DFT results

Crystal  Method  Remark  log₁₀(k1/s⁻¹), forward step, per site with θ = 1 for each adsorbed reactant, T = 200 °C  log₁₀(k1/s⁻¹), forward step, per site with θ = 1 for each adsorbed reactant, T = 300 °C  log₁₀(k1/s⁻¹), forward step, per site with θ = 1 for each adsorbed reactant, T = 400 °C
elementary step SiCl(ads) + H(ads) → HCl(ads) + Si(ads) on Rh(211)  harmonic transition-state theory on optB88-vdW//rev-vdW-DF2  the same calculation in rev-vdW-DF2 missed its lab check on barriers; a lower path, on which other bonds change too, may exist; the path's real top is probably higher; probably too high; only an estimate, as no saddle converged; a reactant or product has no intact minimum  -14.9  -9.7  -6.0